antarcticite (CaCl2H12O6), neutral Cl vacancy defect (Vac_{Cl}), 42 atoms/cell | WC | net spin magnetisation per cell 0.927 μ_B | largest atomic spin magnetic moment 0.018 μ_B
platinum pernitride in Pa-3, Ta incorporated on the Pt sublattice (Ta_{Pt}), site fraction 1/8 | DFT-HSE06 (remark: doubtful: it includes the strain energy of another functional's geometry) | substitution energy E_sub -0.22 eV
(110)-oriented B2 AlDy surface, slab thickness = 5.0 Å | PBEsol+SOC | γ_surf 1.08 J/m^2
(110)-oriented InNi8 surface in I4/mmm, slab thickness = 10.7 Å | DFT-PBEsol | magnetization M 0.41 Bohr magnetons per atom
barium peroxide in Pnma | DFT-PBEsol | strong optical absorption onset E_onset at 10 μm⁻¹ 4.034 eV | reflectance R at λ = 589 nm 10.06 % | refractive index at a wavelength of 589 nm 1.929 | extinction coefficient k at 589 nm 0.000 | refractive index at a wavelength of 193 nm 2.236 | extinction coefficient k at 193 nm 0.480 [observed: BaO2 (I4/mmm): refractive index = 1.85 (at 589 nm, greatest principal value)]
PtRhSi in F-43m, Al incorporated on the Pt sublattice (Al_{Pt}), site fraction 1/8 | PET-OMat-S (machine-learned potential) | substitution energy E_sub 0.71 eV
IrSn in P-3m1, Be incorporated on the Sn sublattice (Be_{Sn}), site fraction 1/18 | DFT-HSE06 | substitution energy E_sub 1.16 eV
CGe3Si4 in P-4m2, neutral Ge vacancy defect (Vac_{Ge}) (site 1 of 2), 64 atoms/cell | optB88-vdW | density of states within about 0.4 eV of the Fermi energy 0.098 states/eV per atom